Computed values

rev-vdW-DF2 run on Ge2As2Te5 (P-3m1), -1% biaxial strain in the (0001) plane finished: lattice constant a = 4.112 Å, lattice constant c = 16.84 Å, density = 6.285 g/cm³, mean distance to the nearest neighbour = 2.904 Å, shortest distance from Te to its first shell of neighbours = 2.849 Å, longest distance from Te to its first shell of neighbours = 3.023 Å; vs measured: unstrained Ge2As2Te5 (trigonal, P-3m1): a = 4.084, c = 17.01 Å, density = 6.3 g/cm³ (X-ray density)
GGA-PBE run on Hf3Zr4Sn (Pmm2), +3% uniaxial strain along [001] finished: lattice constant a = 3.196 Å, lattice constant b = 10.13 Å, lattice constant c = 5.703 Å, density = 9.165 g/cm³, mean distance to the nearest neighbour = 3.129 Å, shortest distance from Hf to its first shell of neighbours = 3.119 Å
r²SCAN run on tetragonal RbSr3AsSe2 (P4/mmm), -2% biaxial strain parallel to (001) finished: lattice constant a = 6.369 Å, lattice constant c = 6.177 Å, density = 3.851 g/cm³, mean distance to the nearest neighbour = 3.102 Å, shortest distance from As to its first shell of neighbours = 3.089 Å, longest distance from As to its first shell of neighbours = 3.185 Å
r²SCAN+D3(BJ) run on monoclinic BiNbTe4 (P2_1/m), at 1 gigapascals finished: lattice constant a = 6.730 Å, lattice constant b = 3.707 Å, lattice constant c = 14.04 Å, density = 7.702 g/cm³, mean distance to the nearest neighbour = 2.858 Å, shortest distance from Te to its first shell of neighbours = 2.759 Å
GGA-PBEsol run on rhombohedral ZrTaC2 (R-3m), +1% [0001] uniaxial strain finished: lattice constant a = 3.200 Å, lattice constant c = 15.96 Å, density = 10.43 g/cm³, mean distance to the nearest neighbour = 2.256 Å, shortest distance from Ta to its first shell of neighbours = 2.234 Å, longest distance from Ta to its first shell of neighbours = 2.234 Å
GGA-PBEsol run on orthorhombic PtNiGeSi (Pmc2_1) finished: lattice constant a = 3.510 Å, lattice constant b = 5.903 Å, lattice constant c = 5.416 Å, density = 10.49 g/cm³, mean distance to the nearest neighbour = 2.342 Å, shortest distance from Pt to its first shell of neighbours = 2.357 Å
rev-vdW-DF2 run on TaMoSe3Te (P3m1), -0.5% uniaxial strain along [1-100] finished: lattice constant a = 3.419 Å, lattice constant c = 13.24 Å, density = 7.920 g/cm³, mean distance to the nearest neighbour = 2.604 Å, shortest distance from Se to its first shell of neighbours = 2.563 Å, longest distance from Se to its first shell of neighbours = 2.581 Å
GGA-PBE run on trigonal Sn7Si5 (P3m1), -3% biaxial strain parallel to (0001) finished: lattice constant a = 4.218 Å, lattice constant c = 21.94 Å, density = 4.772 g/cm³, mean distance to the nearest neighbour = 2.584 Å, shortest distance from Si to its first shell of neighbours = 2.367 Å, longest distance from Si to its first shell of neighbours = 2.631 Å